Compound & Space group & Case & Functional & Result \\
\hline
Ti2VS2Se4 & P3m1 & - & LAK & DOS within ~0.2 eV of E$_F$ 0.267 states/eV per atom; spin polarisation near the Fermi level 49.75 %; largest local magnetic moment (spin contribution) 1.355 Bohr magnetons \\
Ta3NbCo8 & R3m & - & PET-OMat-S (machine-learned potential) & G$_H$ 115.1 GPa; E$_{VRH}$ 292.5 GPa; elastic tensor component C$_{11}$ 373.6 GPa; elastic tensor component C$_{12}$ 136.9 GPa; elastic tensor component C$_{13}$ 126.2 GPa; elastic tensor component C$_{33}$ 385.1 GPa \\
Zr3Si3N8 & R3 & -0.8% uniaxial strain along [0001] & SevenNet-l3i5 (machine-learned potential) & average volume per atom 11.9 Å³ per atom \\
SbCoO$_2$S & Pmm2 & at 4.5 GPa & rev-vdW-DF2 & largest local magnetic moment (spin contribution) 1.591 Bohr magnetons \\
hafnium tin oxide HfSnO$_4$ & R$\bar{3}$m & - & HSE06 & theoretical minimum direct band gap 4.194 eV \\
V2O5 & Cmmm & on the lattice of Ta2O5 & MACE-MPA-0 (machine-learned potential) & softest optical mode frequency at q = 0 (negative if unstable) -558.4 cm⁻¹ \\
Ti-Mo-Co compound TiMoCo$_4$ & F$\bar{4}$3m & +0.5% uniaxial strain along [111] & PBEsol & DOS within ~0.2 eV of E$_F$ 1.749 states/eV per atom; E$_{strain}$ 0.283 meV atom⁻¹; uniaxial normal stress (compression negative) 1.869 GPa \\
tin magnesium oxide SnMgO$_2$ & P4/nmm & - & LDA & formation enthalpy -1.83 eV per atom \\